Simulation summary

With B2GP-PLYP-D3(BJ)//ωB97X-D3(BJ), we obtain for gaseous Mo(CO)(NO)⁺ (triplet, cation of: carbonyl(nitrosyl)molybdenum) (remark: the singlet is spin-contaminated, so the true gap may differ much) an electronic energy of the singlet relative to the triplet of 0.08 eV.
Calculations on an intermediate in the gas-phase ligand metathesis TaF$_{5}$ + Al(CH$_{3}$)$_{3}$ → Ta(CH$_{3}$)F$_{4}$ + Al(CH$_{3}$)$_{2}$F (singlet state, old and new bonds both present) with PBE0-D3(BJ)//ωB97X-D3(BJ) (remark: not checked against measurements) yield an enthalpy at 298 K relative to the separated reactants of -106.5 kJ/mol.